DFT (r2SCAN) run on Y2PtSi [Amm2, orthorhombic] finished: g(EF) = 0.54 per eV per atom
r2SCAN+rVV10 run on Ca3SnBi4 [Pmn21, orthorhombic] finished: g(EF) = 0.35 per eV per atom